* Zr₅Mo (space group C2/m): DFT-HSE06 formation energy 0.0 eV per atom